Calculated properties

Cs2Li2GeO4 [P-1], (010) surface, ending in CsO over Li by DFT-r2SCAN -> surface energy 0.37 J m-2
Sc4Bi2O [I4/mmm], (001) surface, ending in Sc over Bi by DFT-r2SCAN -> surface energy 0.52 J m-2
Y5Ir2O12 [C2/m], (11-2) surface, ending in O over IrO4 by DFT-r2SCAN -> surface energy 1.05 J m-2
tetragonal VCuAg₂Te₄(001) slab [#111], a half-occupied layer of Cu termination above 2 Te by r²SCAN+rVV10 -> surface energy 0.49 J m-2
orthorhombic MgNi₂O₅(021) slab [#63], a half-occupied layer of Ni termination above a half-occupied layer of Mg, a half-occupied layer of O, a half-occupied layer of O, a half-occupied layer of O, a half-occupied layer of O, a half-occupied layer of Mg, a half-occupied layer of Ni and O by DFT-r2SCAN -> surface energy 0.61 J m-2
tetragonal Ga₂TeS₂(110) slab [#109], Ga termination above a half-occupied layer of S and Te by r²SCAN+rVV10 -> surface energy 0.66 J m-2
triclinic C₁₂H₁₂Dy₂N₂O₁₆(101) slab [#2], a half-occupied layer of H termination above O by r²SCAN+rVV10 -> surface energy 0.30 J m-2
orthorhombic TaMg₂N₃(010) slab [#36], TaMg2N3 termination above TaMg2N3 by DFT-r2SCAN -> surface energy 1.85 J m-2
delafossite CuSmO₂(01-15) slab, a half-occupied layer of Cu termination above SmO₂ by DFT-r2SCAN -> surface energy 1.08 J m-2
V5Si3 [P63/mcm], (0001) surface, ending in half a plane of V over V3Si3 by DFT-r2SCAN -> surface energy 2.30 J m-2
Rh2CoSb [I4/mmm], (112) surface, ending in Rh2CoSb over Rh2CoSb by DFT-r2SCAN -> surface energy 1.37 J m-2
B-type AlP₃O₉(010) slab [#14], O termination above PO₃ by DFT-r2SCAN -> surface energy 0.46 J m-2
orthorhombic CdKCl₃(001) slab [#62], Cl termination above K by r²SCAN+rVV10 -> surface energy 0.32 J m-2
orthorhombic SnCdAsP(001) slab [#24], a half-occupied layer of As termination above Sn by r²SCAN+rVV10 -> surface energy 0.76 J m-2
monoclinic ZrMg₂O₄(20-1) slab [#12], O termination above Mg by DFT-r2SCAN -> surface energy 1.00 J m-2
hexagonal AgF(10-11) slab [#194], a half-occupied layer of F termination above Ag by DFT-r2SCAN -> surface energy 0.46 J m-2